hydroxylated anatase TiO2 (001) slab, 4.7 terminal OH per nm², 4.7 OH per nm² replaced by Cl, removal of one surface atom as TiCl4(g), 1.28 nm^2 surface supercell by rev-vdW-DF2//r2SCAN+rVV10 (remark: not checked against measurements; an upper bound) -> removal energy at the easiest site found, with any ligands taken from the surface 4.08 eV
low-density a-InGaZnO4 (ρ = 4.75 g/cm³), Ga atom (bonded to 4 O; 3.38 Å from the defect) at interstitial H (charge -1; as a hydroxyl; nearest metals Zn at 2.5 Å, In at 2.9 Å, Ga at 3.3 Å, Ga at 3.4 Å and Zn at 3.6 Å) by LAK on r2SCAN geometries (remark: such values missed their lab check; a learned potential made the glass; it may ionize in a larger cell; metals trap two of the electrons, and in HSE06 such forms are almost never as stable as charge +1) -> C_Q(⁷¹Ga) 11.6 MHz
boron phosphide (F-43m), undissociated screw dislocation, Burgers vector 1/2⟨110⟩, line along ⟨110⟩, core structure: glide set, reconstructed with a double period, dipole array with cores 16 Å apart by r2SCAN meta-GGA (remark: not checked against measurements) -> shortest B–P bond in the dislocation core 1.88 Å, maximum B–P bond length at the dislocation core 2.14 Å, P-P bond length at the dislocation core 2.48 Å, B-B bond length at the dislocation core 1.94 Å
silicon carbide (F-43m), substitutional Se on the Si site at the (111) extrinsic stacking fault, in the q = 0 charge state by r2SCAN meta-GGA (remark: not checked against measurements; the charge may not stay on the guest; a lower structure may be missing) -> segregation energy at the site closest to the fault plane (negative = bound) -0.081 eV, change in fault energy per 1% of sites, estimated for a dilute random solid solution 5.5 mJ/m²
Sc–ligand bond breaking in Sc(CH3CH(CH2)CH3)Br2* to produce ScBr2* + CH3CH(CH2)CH3* on the Al/Sc-terminated Al3Sc(111) slab by RPBE//rev-vdW-DF2 (remark: this method puts whole depositions too far uphill) -> reaction energy with each species adsorbed separately 0.19 eV
gaseous VF4, name: vanadium tetrafluoride by binary-encounter-Bethe (BEB) theory on Hartree-Fock orbitals with an ωB97M-V threshold (remark: not checked against measurements; its ionization threshold is unsure; Hartree-Fock's electronic state may differ from DFT's; a structure keeps a stray imaginary mode) -> 100 eV total electron ionisation (EI) cross-section 6.18 Å², 200 eV total electron ionisation (EI) cross-section 5.99 Å², 500 eV total electron ionisation (EI) cross-section 4.13 Å², 1000 eV total electron ionisation (EI) cross-section 2.68 Å²
silicon-I, nitrogen at an interstitial site (N_i), charge 0, spin 1/2, about Cs symmetry, nucleus: Si with 4 Si at 2.29 to 2.36 Å, 2.29 Å from the atom with the most spin, mean of 2 alike by PBEsol on HSE06 geometries -> spin-up minus spin-down electron count in the atom's Voronoi cell 0.027 electrons
amorphous HfO2 surface with an OH density of 6.7 nm⁻², reaction O-H* + HfCp(OMe)3 → O-Hf(C5H5)(OMe)2* + MeOH (HfCp(OMe)3 = (cyclopentadienyl)trimethoxohafnium) at a full inhibitor layer of bis(dimethylamino)dimethylsilane (bound by SiMe2(NMe2)2 + H* → SiC4H12N* + C2H7N; 1.7 per nm²), surface cell area 1.19 nm², p = 10 Pa by transition-state theory on ωB97M-V//r2SCAN+rVV10 (remark: not checked against measurements; from a constrained structure, not a true saddle; includes a rearrangement of the surface; one patch of a glass that a learned potential made; the top may be a constrained point on the way into the layer; with estimated vibrations) -> log10(net TOF / s⁻¹) at 150 °C, without competing reactions -5.5, log10(net TOF / s⁻¹) at 250 °C, without competing reactions -6.0, log10(net TOF / s⁻¹) at 350 °C, without competing reactions -6.3
polar orthorhombic (Pca21) Hf0.5Zr0.5O2 with Ge on 6.25% of the cation sites, (001) film at 0% biaxial strain, one quasi-random Hf15Zr15Ge2O64 cell, single domain, axis 1 the long one and 3 along the polarization as counted from fluorite by r2SCAN meta-GGA (remark: not checked against measurements) -> e33 -1.76 C m⁻², e31 -2.85 C m⁻², e32 -1.86 C m⁻², e15 -0.54 C m⁻², e24 0.77 C m⁻²
reaction Ru(tmm)(CO)3(g) + 4 SiHCl3(g) → RuSi(s) + 3 SiCl4(g) + 2 C2H2(g) + 3 CO(g) + 3 H2(g), tmm: trimethylenemethane by ωB97M(2) with measured sublimation enthalpies and rev-vdW-DF2's formation energy of the solid (remark: the same calculation in ωB97M-V missed its lab check) -> change in enthalpy on reaction, ΔH, at 298 K 4.65 eV
non-crystalline In–Ga–Zn oxide with [In]:[Ga]:[Zn] = 1:3:6, Zn atom (bonded to 5 O; 2.59 Å from the defect) at interstitial H (charge +1; as a hydroxyl; nearest metals Zn at 2.4 Å, Zn at 2.5 Å, Zn at 2.6 Å, Zn at 2.8 Å and Zn at 2.9 Å) by LAK on r2SCAN geometries (remark: such values missed their lab check; a learned potential made the glass; includes a lasting rearrangement of the glass) -> ⁶⁷Zn quadrupole coupling constant (C_Q) -29.5 MHz
isolated neutral Be–Cd diatomic system, b = 0 trajectory on the lowest electronic state found, as a function of relative translational energy by scalar-relativistic PBE0 (remark: not checked against measurements) -> minimum internuclear distance at a collision energy of 1000 eV 0.3631 Å, minimum internuclear distance at a collision energy of 3000 eV 0.2257 Å
amorphous SiO2 with 4.1 OH per nm², reaction O-H* + Hf(NMe2)4 → O-Hf(NMe2)3* + HNMe2 (Hf(NMe2)4 = tetrakis(dimethylamido)hafnium) at a full inhibitor layer of dichlorodimethylsilane (bound by SiMe2Cl2 + H* → SiC2H6Cl* + HCl; 2.8 per nm²), 1.45 nm² cell, gas at 10 Pa by transition-state theory on rev-vdW-DF2//r2SCAN+rVV10 (remark: not checked against measurements; from a constrained structure, not a true saddle; one patch of a glass that a learned potential made; the slab has a lower form; with estimated vibrations) -> log10(net TOF / s⁻¹) at 150 °C, without competing reactions -2.6, log10(net TOF / s⁻¹) at 250 °C, without competing reactions -3.1, log10(net TOF / s⁻¹) at 350 °C, without competing reactions -3.4
(001)Si/SiO2 structure (model no. 2), O atom (bonded to 2 Si at 1.64 Å with an angle of 158°; 3.9 Å from the defect's centre; 2.5 Å into the amorphous SiO2 from the interface) at a regular Si-Si bond with added H and OH (charge 0; 0.6 Å into the Si from the interface) in a stack by r2SCAN ΔSCF on HSE06 geometries (remark: atoms' shifts narrowly missed their lab check; one small model of the interface) -> O 1s binding energy shift relative to the average inside the defect-free amorphous SiO2 0.22 eV
wurtzite AlN (P63mc), Si on N's site, charge -1, no free-carrier scattering, 1e20 defects/cm³, averaged over directions by HSE06 (partly with r2SCAN force constants) + T-matrix and Boltzmann transport (remark: the same calculation in r2SCAN missed its lab check on dopants that give free carriers; the defect's scattering is probably a little low; the change in the bonds probably reaches beyond the atoms calculated) -> κL (300 K, boundary MFP 20 nm) 26.6 W/m-K, κL (300 K, boundary MFP 100 nm) 52.4 W/m-K, κL (300 K, boundary MFP 1000 nm) 86.0 W/m-K
N vacancy in an O-enriched stack of amorphous HfO2 between TiN(111) electrodes, 5.2 extra O per nm², in the electrode, 3.6 Å from interface 1, coordinated by 6 Ti, 8.6×10¹³ cm⁻² by LAK (remark: one site in one model; not checked against measurements) -> defect formation energy for electrons exchanged with the electrode Fermi level, with respect to N2 molecules 2.93 eV
gaseous MoO(NH2), name: amidooxomolybdenum by PBE0-D3(BJ)//ωB97X-D3(BJ) (remark: not checked against measurements) -> first vertical ionization energy 7.76 eV, adiabatic IE 7.64 eV, vertical electron affinity 0.65 eV, EA_adiab 0.71 eV, anion vertical electron detachment energy (VEDE) 0.71 eV
gas-phase ion-pair formation e⁻ + nBu → 1-C4H8⁺ + H⁻ + e⁻, parent molecule: butyl radical by PBE0-D3(BJ)//ωB97X-D3(BJ) (remark: not checked against measurements) -> 0 K thermochemical threshold energy 10.12 eV
Si2CN4 (Aea2), As on Si's site, with chemical potentials relative to the elements of 0 eV for As and -2.98 eV for Si by r2SCAN with HSE06 band edges (remark: the host itself is unstable; the chemical potentials are unsure; not checked against measurements) -> defect formation energy ΔHD,q (q = +1, EF = EV) -0.08 eV, defect formation energy ΔHD,q (q = -1, EF = EV) 4.99 eV, midgap formation energy 2.10 eV
organosilicate glass (SiCOH) with one methyl group to each Si (modelled as Si22C22O33H66), reaction Si-CH3 + HCl → Si-Cl + CH4 of one molecule with one Si-CH3 bond, lowest found in a search over such bonds by PBE0-D3(BJ) on r2SCAN+rVV10 geometries (remark: the same calculation in r2SCAN+rVV10 missed its lab check on reaction energies; the glass is a bond-switching model) -> reaction energy (relative to the gas-phase molecule and pristine glass, by-product in the gas phase, negative if exothermic) -1.19 eV
tetragonal (P42/nmc) Hf0.5Zr0.5O2 with Be on 3.12% of the cation sites and compensating vacancies on 1.56% of the O sites, clamped to the polar phase's (001) plane at -2% biaxial strain, in its own lowest orientation, one quasi-random Zr16Hf15BeO63 cell by r2SCAN+rVV10 (remark: this method missed its lab check) -> mean static dielectric constant at fixed strain 37.6, clamped out-of-plane static dielectric constant with the c axis lying in the film plane 49.5, lowest principal static dielectric constant at constant strain 18.7, intermediate principal static dielectric constant (strain-clamped) 39.2, maximum principal value of the clamped static dielectric tensor (constant strain) 54.7
P21/c-phase Hf0.5Zr0.5O2 doped with tungsten (6.25% of cation sites), charge-balanced by cation vacancies (3.12% of cation sites), no applied stress, one SQS realization with cell contents Zr15Hf14W2O64 by HSE06 on r2SCAN+rVV10 geometries (remark: not checked against measurements) -> energy of the highest filled state with respect to the polar Pca2_1 phase's, with the anions as the alignment reference -0.08 eV, lowest unoccupied level relative to that of the polar Pca21 phase, aligned at the anions -0.08 eV
the gas-phase dissociative ionization e⁻ + GaMe2(iPr) → GaMe(iPr)⁺ + CH3 + 2 e⁻ by PBE0-D3(BJ)//ωB97X-D3(BJ) (remark: not checked against measurements) -> 0 K thermochemical threshold energy 8.85 eV
bare W(110), MoCl5 adsorbed on a full inhibitor layer of butanethiol (bound by BuSH → C4H9* + S* + ½ H2; 2.7 per nm²), 1.48 nm² cell, gas at 10 Pa by transition-state theory on r2SCAN+rVV10 (remark: not checked against measurements; the inhibitors move aside, over an unknown barrier; with estimated vibrations) -> log10 of the equilibrium fractional coverage of the molecular (non-dissociated) precursor state at 400 °C, ignoring its reactions 0.0
fluorinated alpha-Al2O3(0001), 15.3 F/nm², reaction Al(hfac)2* + F* + Hhfac(g) → Al(hfac)3* + HF(g) at a top Al atom (originally bonded to 3 O and 3 F), 1.37 nm^2 surface supercell by r2SCAN+rVV10 (remark: not checked against measurements) -> reaction energy of the ligand uptake step 0.17 eV
silver (Fm-3m), In-Pd complex formed by replacing two Ag atoms with one In and one Pd, 108-site supercell, pair separation 4.12 Å, lattice-site separation 4.11 Å, 4 common host neighbors by r2SCAN meta-GGA (remark: this method missed its lab check on indium's pairs in Cu and Ag; may not be converged with the k-mesh) -> pair binding energy (positive when binding is favorable) -0.023 eV
Mg substituting for one Ti atom in the first layer of the Ti(0001) surface by rev-vdW-DF2 (remark: magnetic, but relaxed without spin; run without spin, though it may be magnetic) -> vertical position of Mg above the clean surface's outermost atoms 0.53 Å, off-centre displacement of the magnesium atom 0.53 Å, d_min(Mg–Ti) 3.03 Å, Mg Bader charge 0.87 e, maximum host-atom displacement 0.15 Å
sublimation Ga2(C5H9O2)2(Et)4(s) → Ga2(C5H9O2)2(Et)4(g) (C5H9O2 has SMILES [O-]CC1CCCO1), molecular crystal, P21/c symmetry, primitive-cell Z = 4, hypothetical structure with the Al analogue as template by r2SCAN+rVV10//rev-vdW-DF2 (remark: the same calculation in rev-vdW-DF2 missed its lab check on differences between like compounds) -> sublimation energy at 0 K without ZPE 140.0 kJ mol⁻¹, heat of sublimation at 298 K (approximated as static energy − 2RT) 135.0 kJ mol⁻¹
second transition state in the aqueous cleavage of the Si-Si bond of Si(OH)3-SiH3 (a cluster model of silicon) by water (helped by HF), 3 further explicit waters, etchant at 1 mol/L, associative path; at this point: Si-Si breaks and 5 H transfers by B3LYP-D4/C-PCM -> Si–Si distance to the leaving group 3.141 Å, imaginary-mode frequency νi (magnitude) 129 1/cm
amorphous In-Zn-O with In:Zn = 5:1, O atom (bonded to 4 In; 3.35 Å from the defect) (the higher in coupling of 2 such) at an O vacancy holding one H (charge -1; as H on metal; the missing O was bonded to 3 In; nearest metals In at 1.9 Å, In at 2.0 Å, In at 2.4 Å, In at 2.7 Å and Zn at 4.0 Å) by HSE06 on r2SCAN geometries (remark: such values missed their lab check; a learned potential made the glass; the structure isn't a minimum in HSE06; it may ionize in a larger cell; metals trap two of the electrons, and in HSE06 such forms are almost never as stable as charge +1) -> oxygen-17 quadrupolar coupling C_Q 2.87 MHz
layered hexagonal GaN (constrained planar) with 50% of the cations replaced by Sc in complete columns along the c axis, Ga24Sc24N48 periodic cell, no epitaxial constraint, relaxed lattice by HSE06 on r2SCAN+rVV10 geometries (remark: this method missed its lab check) -> calculated bandgap energy (counting any defect levels) 2.54 eV
surface reaction CH3CHCH_ads → CH3CCH_ads + H_ads on NiAl(110), Al/Ni termination by harmonic transition-state theory on rev-vdW-DF2 (remark: this method missed its lab check on barriers) -> log10(kf/s⁻¹) at 200 °C 6.8, log10(kf/s⁻¹) at 300 °C 7.9, log10(kf/s⁻¹) at 400 °C 8.6, log10(k_rev/s⁻¹) at 300 °C, per site at unit coverages 4.3